DFT results

## HO2⁻ binding to [Mn(H2O)6]³⁺ in water (giving [Mn(HO2)(H2O)5]²⁺ + H2O), ligand, in any protonation state: peroxide
PBE0-D3(BJ)/SMD//B3LYP-D4 with no outer waters results
remark: the same calculation in ωB97M-V/SMD missed its lab check; the method's mean absolute error on like measurements is 8.8 log units; spin-contaminated
log10 of the complex formation constant at 25 °C: 34.8

## amorphous phase of In-Ga-Zn-O with 5:1:3 cation stoichiometry, H atom (neighbours In at 2.02 Å (which has 5 O), In at 2.03 Å (4 O); nearest O at 2.48 and 2.77 Å) at interstitial H (charge -1; as H on metal; nearest metals In at 2.0 Å, In at 2.0 Å, Zn at 2.4 Å, Zn at 2.8 Å and In at 3.6 Å)
LAK on r²SCAN geometries results
remark: such values missed their lab check, which had only other elements; a learned potential made the glass; usually not the lowest form at this charge; the sign means little, as η is near 1
electric quadrupole coupling constant C_Q of the ²H nucleus: -0.025 MHz
η (EFG): 0.96